[r2SCAN] Zn at the Σ11 (113)[1-10] symmetric tilt grain boundary in fcc Al, most stable site, one solute atom per 0.93 nm²: shortest Zn-Al distance from the solute = 2.63 angstrom, Bader charge of solute Zn = -0.68 e, Zn solute Voronoi volume = 16.2 Å^3